Simulation summary

At the r2SCAN+rVV10 level, Pm-3n V3Ge(100) on P63/mmc Cr2AlC(0001) shows a work of separation of 5.28 J/m², a shortest distance across of 2.45 Å and a contact potential of -0.538 eV.

According to r2SCAN with HSE06 band edges, the Os/Si(110) contact has an electron barrier of 0.267 eV and a hole barrier of 0.852 eV. Experimentally, Os on Si has a Schottky barrier for electrons of 0.7 eV (300 K, n-type).

According to r2SCAN+rVV10, trigonal SiO2(10-11) covered by trigonal AlAsO4(01-12), lattice match 2 has a shortest distance across of 1.57 Å.

According to r2SCAN+rVV10, orthorhombic GeAsSe(001) covered by cubic Nb3Sn(100) (remark: this method failed a lab check: work of separation) has a work of separation of 2.64 J/m².